DFT results

* BaMo3Te3 in P63/m, (0001) surface, 11.4 Å film: HSE06 calculated bandgap energy 0.0 eV